DFT results

With MACE-MPA-0 (machine-learned potential), we obtain for TiNbAu in P4/nmm, tetragonal (+2.4% [100] uniaxial strain) a strain energy per atom of 3.449 meV atom⁻¹ and a uniaxial tensile stress (negative in compression) of 2.638 GPa.